Sn2GeSiS8 (space group Cmm2) by MACE-MPA-0 (machine-learned potential) -> mean atomic volume 22 Å^3/atom
ZrHfO₄ (space group P4̄m2), at a pressure of 2 GPa by r2SCAN -> mean atomic volume 11 Å^3/atom
RuCrCN (space group P63mc), at 5 GPa by LDA -> density of electronic states g(E) within roughly 0.2 eV on either side of the Fermi level 0.689 states/eV per atom
SnAg₆Sb (space group Pmm2), +3% (001) biaxial strain by PBE -> mean atomic volume 20 Å^3/atom